- Nb2O2(SO4)3 (space group Pna21), Nb_{i} center: r2SCAN with HSE06 band edges (remark: further charges may be stable) charge-state transition level (2+/0) referenced to the VBM 3.94 eV, charge-state transition level (2+/0) under the CBM 0.81 eV
- Al4SbAs3 (space group P-43m), Sb_{Al} center: DD-RSH-CAM charge-state transition level (+/0) referenced to the VBM 1.13 eV, charge-state transition level (+/0) under the CBM 0.35 eV
- ferroelectric LiNbO3 (space group R3c), Nb_{Li} center: r2SCAN with HSE06 band edges (remark: further charges may be stable) charge-state transition level (4+/3+) referenced to the VBM 3.94 eV, charge-state transition level (4+/3+) under the CBM 1.09 eV, charge-state transition level (3+/2+) referenced to the VBM 3.99 eV, charge-state transition level (3+/2+) under the CBM 1.04 eV
- BaPd(PO4)2 (space group C2/m), Ba_{Pd} center: r2SCAN with HSE06 band edges (remark: further charges may be stable) charge-state transition level (-/2-) referenced to the VBM 1.41 eV, charge-state transition level (-/2-) under the CBM 1.20 eV
- Cu2CdSiSe2S2 (space group C2), V_{Se} center: HSE06 charge-state transition level (2+/0) referenced to the VBM 0.24 eV, charge-state transition level (2+/0) under the CBM 1.62 eV, charge-state transition level (0/-) referenced to the VBM 1.80 eV, charge-state transition level (0/-) under the CBM 0.07 eV
- Rb5LiO2Te (space group P4/mmm), O on Te's site: r2SCAN+rVV10 with HSE06 band edges charge-state transition level (+/0) referenced to the VBM 0.61 eV
- CdZnSe2 (space group P-4m2), Cd_{i} center: r2SCAN+rVV10 with HSE06 band edges (remark: further charges may be stable) charge-state transition level (2+/0) referenced to the VBM 1.73 eV, charge-state transition level (2+/0) under the CBM 0.11 eV
- Ge4Se3S (space group Pmn21), Se vacancy, site 4b at 0.25 0.27 0.95: HSE06 (remark: further charges may be stable; By its imaginary polar vibration the perfect crystal would distort at 0 K, and these numbers are for the undistorted form) charge-state transition level (2+/0) referenced to the VBM 0.37 eV, charge-state transition level (2+/0) under the CBM 0.80 eV
- hexagonal antiperovskite Ba3SbN (space group P63/mmc), S on N's site: r2SCAN+rVV10 with HSE06 band edges (remark: further charges may be stable) charge-state transition level (+/0) referenced to the VBM 1.43 eV
- scheelite-type ZrSiO4, V_{Zr} center: r2SCAN with HSE06 band edges charge-state transition level (+/0) referenced to the VBM 1.49 eV, charge-state transition level (+/0) under the CBM 4.49 eV, charge-state transition level (0/3-) referenced to the VBM 1.72 eV, charge-state transition level (0/3-) under the CBM 4.25 eV, charge-state transition level (3-/4-) referenced to the VBM 2.30 eV, charge-state transition level (3-/4-) under the CBM 3.68 eV
- CuSi2P3 (space group Cc), As_{Si} center, 4a site at (0.48, 0.08, 0.5): DD-RSH-CAM charge-state transition level (+/0) referenced to the VBM 0.78 eV, charge-state transition level (+/0) under the CBM 0.13 eV
- BaTaF7 (space group Pa-3), W_{Ta} center: r2SCAN with HSE06 band edges charge-state transition level (+/0) referenced to the VBM 5.13 eV, charge-state transition level (+/0) under the CBM 2.93 eV, charge-state transition level (0/-) referenced to the VBM 6.34 eV, charge-state transition level (0/-) under the CBM 1.72 eV
- RhPSe (space group P213), F on Se's site: HSE06 (remark: further charges may be stable) charge-state transition level (+/0) referenced to the VBM 1.66 eV, charge-state transition level (+/0) under the CBM 0.19 eV
- ScInO3 (space group R-3), In vacancy: HSE06 (remark: further charges may be stable) charge-state transition level (2+/+) referenced to the VBM 1.23 eV
- CaB4S7 (space group Pmn21), B_{i} center: HSE06 (remark: further charges may be stable) charge-state transition level (3+/2+) referenced to the VBM 0.71 eV, charge-state transition level (3+/2+) under the CBM 3.07 eV, charge-state transition level (2+/+) referenced to the VBM 1.79 eV, charge-state transition level (2+/+) under the CBM 1.98 eV, charge-state transition level (+/-) referenced to the VBM 2.12 eV, charge-state transition level (+/-) under the CBM 1.66 eV
- Zn3InGaO6 (space group R3m), V_{In} center: HSE06 charge-state transition level (+/0) referenced to the VBM 0.71 eV
- Y3AlO6 (space group Cmc21), Al_{i} center: HSE06 charge-state transition level (3+/+) referenced to the VBM 4.06 eV, charge-state transition level (3+/+) under the CBM 2.02 eV, charge-state transition level (+/0) referenced to the VBM 5.35 eV, charge-state transition level (+/0) under the CBM 0.73 eV, charge-state transition level (0/-) referenced to the VBM 5.43 eV, charge-state transition level (0/-) under the CBM 0.65 eV
- AgScSe2 (space group P-3m1), interstitial H: DD-RSH-CAM charge-state transition level (+/-) referenced to the VBM 0.94 eV, charge-state transition level (+/-) under the CBM 0.77 eV
- BaGaSnH (space group P3m1), N on Sn's site: HSE06 (remark: further charges may be stable) charge-state transition level (+/-) referenced to the VBM 0.53 eV, charge-state transition level (+/-) under the CBM 0.29 eV
- KAgHfTe2Se (space group P21/m), Nb_{Hf} center: HSE06 charge-state transition level (0/-) referenced to the VBM 0.50 eV, charge-state transition level (0/-) under the CBM 0.12 eV
- YOF (space group Pnma), C_{O} center: r2SCAN with HSE06 band edges charge-state transition level (2+/+) referenced to the VBM 3.12 eV, charge-state transition level (2+/+) under the CBM 3.54 eV
- ZrGeO4 (space group I41/a), Nb on Zr's site: r2SCAN with HSE06 band edges charge-state transition level (0/-) referenced to the VBM 5.13 eV, charge-state transition level (0/-) under the CBM 0.65 eV
- CaH2P2O7 (space group C2/c), H_{i} center: r2SCAN with HSE06 band edges charge-state transition level (+/-) referenced to the VBM 4.30 eV, charge-state transition level (+/-) under the CBM 3.40 eV
- galena (PbS) (space group Fm-3m), interstitial Cr: HSE06 (remark: further charges may be stable) charge-state transition level (2+/+) referenced to the VBM 0.36 eV, charge-state transition level (2+/+) under the CBM 0.44 eV